Task: estimate the optB88-vdW on rev-vdW-DF2 geometries result for an ordered monolayer of the phosphonic acid C6H6F9O3P (R-PO(OH)2 → RPO3H* + ½ H2, R = 1H,1H,2H,2H-perfluorohexyl) on bare Cu(111) (3.64 molecules per nm², 2 per cell) (remark: this kind of calculation missed its lab check; such changes were mostly too negative; noisy by about 0.05 eV).
Answer: change in work function after coating (Δφ) 0.48 eV

Task: estimate the rev-vdW-DF2 result for an ordered monolayer of the phosphonic acid C12H24F3O3P (R-PO(OH)2 → RPO3H* + ½ H2, R = 12,12,12-trifluorododecyl) on pristine (0001) facet of Ru (3.17 molecules per nm², 1 per cell) (remark: this kind of calculation missed its lab check; such changes were mostly too negative).
Answer: change in work function after coating (Δφ) -1.58 eV

Q: What does rev-vdW-DF2 give for an ordered monolayer of the carboxylic acid C5H10O2 (R-COOH → RCOO* + ½ H2, R = butyl) on pristine (110) facet of Ta (3.72 molecules per nm², 2 per cell) (remark: this kind of calculation missed its lab check; such changes were mostly too negative; a carboxylate has bent over, and binds through its carbon too)?
A: The change in work function after coating (Δφ) is -1.67 eV.

Q: What does optB88-vdW on rev-vdW-DF2 geometries give for an ordered monolayer of the alkyne C12H5F17 (Si-H* + R-C≡CH → Si-CH=CHR*, R = 1H,1H,2H,2H-perfluorodecyl) on (111)-oriented silicon passivated with one hydrogen atom on each topmost atom (2.23 molecules per nm², 2 per cell) (remark: this kind of calculation missed its lab check; such changes were mostly too negative)?
A: The ΔΦ (vacuum level shift, no band bending) is -0.23 eV.

Task: estimate the BEEF-vdW on rev-vdW-DF2 geometries result for an ordered monolayer of the sulfonic acid C4H10O3S (R-SO3H → RSO3* + ½ H2, R = butyl) on bare Mo(110) (3.58 molecules per nm², 1 per cell) (remark: this kind of calculation missed its lab check; such changes were mostly too negative).
Answer: change in work function after coating (Δφ) -2.49 eV

Task: estimate the BEEF-vdW on rev-vdW-DF2 geometries result for an ordered monolayer of the aminosilane C22H49NSi (O-H* + R-SiMe2(NMe2) → O-SiMe2R* + HNMe2, R = octadecyl) on hydroxyl-terminated α-Al<sub>2</sub>O<sub>3</sub>(0001) (bridging OH, 15.3 nm⁻²) (3.41 molecules per nm², 2 per cell) (remark: this kind of calculation missed its lab check; such changes were mostly too negative).
Answer: ΔΦ (vacuum level shift, no band bending) 0.54 eV

Task: estimate the BEEF-vdW on rev-vdW-DF2 geometries result for an ordered monolayer of the thiol C2H6S (R-SH → RS* + ½ H2, R = ethyl) on bare W(110) (4.72 molecules per nm², 1 per cell) (remark: this kind of calculation missed its lab check; such changes were mostly too negative).
Answer: change in work function after coating (Δφ) -1.97 eV

Q: What does BEEF-vdW on rev-vdW-DF2 geometries give for an ordered monolayer of the carboxylic acid C3H6O2 (R-COOH → RCOO* + ½ H2, R = ethyl) on unmodified TiN (100) surface (3.2 molecules per nm², 2 per cell) (remark: this kind of calculation missed its lab check; such changes were mostly too negative)?
A: The change in work function after coating (Δφ) is 0.18 eV.

Task: estimate the r2SCAN+rVV10 on rev-vdW-DF2 geometries result for an ordered monolayer of the thiol C18H38S (R-SH → RS* + H*, R = octadecyl, H* on a surface anion) on clean (-111) surface of monoclinic HfO<sub>2</sub> (2.29 molecules per nm², 1 per cell) (remark: this kind of calculation missed its lab check; such changes were mostly too negative).
Answer: ΔΦ (vacuum level shift, no band bending) -0.85 eV

Q: What does BEEF-vdW on rev-vdW-DF2 geometries give for an ordered monolayer of the amine C10H6F17N (R-NH2 → RNH2*, R = 1H,1H,2H,2H-perfluorodecyl) on bare Cu2O(111) (2.15 molecules per nm², 2 per cell) (remark: this kind of calculation missed its lab check; such changes were mostly too negative; a non-stoichiometric surface may be more stable; includes a rearrangement of the surface)?
A: The ΔΦ (vacuum level shift, no band bending) is -1.20 eV.

Q: What does rev-vdW-DF2 give for an ordered monolayer of the aminosilane C12H29NSi (O-H* + R-SiMe2(NMe2) → O-SiMe2R* + HNMe2, R = octyl) on hydroxylated (0001) surface of α-quartz SiO<sub>2</sub> (geminal silanols, 9.7 OH/nm²) (1.95 molecules per nm², 2 per cell) (remark: this kind of calculation missed its lab check; such changes were mostly too negative)?
A: The ΔΦ (vacuum level shift, no band bending) is -0.91 eV.

Q: What does rev-vdW-DF2 give for an ordered monolayer of the phosphonic acid C10H6F17O3P (R-PO(OH)2 → RPO3H* + H*, R = 1H,1H,2H,2H-perfluorodecyl, H* on a surface anion) on pristine anatase TiO<sub>2</sub>(101) (2.58 molecules per nm², 1 per cell) (remark: this kind of calculation missed its lab check; such changes were mostly too negative)?
A: The ΔΦ (vacuum level shift, no band bending) is 0.01 eV.

Task: estimate the r2SCAN+rVV10 on rev-vdW-DF2 geometries result for an ordered monolayer of the alcohol C10H5F17O (R-OH → RO* + H*, R = 1H,1H,2H,2H-perfluorodecyl, H* on a surface anion) on clean (001) surface of monoclinic WO<sub>3</sub> (1.84 molecules per nm², 1 per cell) (remark: this kind of calculation missed its lab check; such changes were mostly too negative; protons moved, so the layer isn't quite the equation's product).
Answer: ΔΦ (vacuum level shift, no band bending) -0.42 eV

Q: What does r2SCAN+rVV10 on rev-vdW-DF2 geometries give for an ordered monolayer of the thiol C18H38S (R-SH → RS* + ½ H2, R = octadecyl) on pristine (111) facet of Rh (5.36 molecules per nm², 1 per cell) (remark: this kind of calculation missed its lab check; such changes were mostly too negative)?
A: The change in work function after coating (Δφ) is -1.95 eV.

Task: estimate the rev-vdW-DF2 result for an ordered monolayer of the thiol C11H24S (R-SH → RS* + ½ H2, R = undecyl) on pristine (111) facet of Au (5.49 molecules per nm², 2 per cell) (remark: this kind of calculation missed its lab check; without the metal adatoms that real thiolates bind; such changes were mostly too negative; without the herringbone reconstruction).
Answer: change in work function after coating (Δφ) -1.51 eV